DFT results

ordered Hg0.25Mg0.75S0.75Se0.25 in P3m1, trigonal, (11-20) surface, 4.1 Å film by PET-OMAD-S (machine-learned potential) -> surface energy 0.26 J/m2
CuSnP2 in I-42d, (110) surface, 3.9 Å film by PBE -> work function 5.21 eV
ordered In0.25Ga0.75Se in Cm, monoclinic, nanosheet, 1 layer by RPBE+D3 (remark: doubtful) -> ionization potential 5.76 eV
ordered In0.5Al0.5P0.5Sb0.5 in R3m, rhombohedral, neutral V_In defect, 28-atom cell by HSE06 (remark: doubtful: the step to a band edge, which was taken from another method's bands, may not hold here) -> calculated widest gap near the Fermi level 0.920 eV, calculated gap between filled and empty levels 0.000 eV
ScGaAlInO6 in R3, Mg substituting for Sc, 1 in 4 by MACE-MPA-0 (machine-learned potential) -> substitution energy 3.30 eV
FeTaO4 in C2/m, monoclinic by LAK -> largest spin moment on one atom 4.175 μB [measured: FeTaO4 (P42/mnm): ordered moment = 2.96 μB (for Fe, 77 K)]
TiIrSi2 in P21/m, monoclinic, (010) surface, 8.0 Å film by r2SCAN -> density of states within about 0.2 eV of the Fermi level 0.573 states/eV per atom
GaAl2As3 in P3m1, neutral As vacancy (next to 1 Al and 3 Ga), 24-atom cell, from the pure elements by WC (remark: doubtful: it includes the strain energy of another functional's geometry) -> formation energy 3.04 eV
CoNiSi2 in Pmc21, (010) surface, 17.2 Å film by r2SCAN -> density of states within about 0.2 eV of the Fermi level 0.357 states/eV per atom
As2Se2S in C2/m, monoclinic by PBE+D3(BJ) -> hole mass (harmonic mean over directions) 0.204 m_e, highest zone-centre vibration of the computed cell 295.9 cm⁻¹, energy of mixing from As2Se3 and As2S3 in the C2/m structure 12.72 meV/atom
CuPt-ordered GaAs0.5Sb0.5 in R3m, rhombohedral by SevenNet-l3i5 (machine-learned potential) -> volume 26.5 Å³/atom
Al2SeS, neutral Al vacancy (next to 1 Al and 3 Se) in a sheet, 36-atom cell, from the pure elements by PBE (remark: doubtful: it includes the strain energy of another functional's geometry) -> formation energy 2.70 eV
ZrPt in Cmcm, (001) surface, 8.5 Å film by PBEsol -> density of states within about 0.2 eV of the Fermi level 0.780 states/eV per atom
MoSiC2 in P-4m2, tetragonal, neutral Si_C defect, 32-atom cell, from the pure elements by MACE-MPA-0 (machine-learned potential) -> formation energy 1.75 eV
Pb4S3Se in R-3m, (11-20) surface, 10.7 Å film by PBE+rVV10L -> electron affinity 4.29 eV
ZrSSe, nanosheet by PW91 -> electron affinity 5.30 eV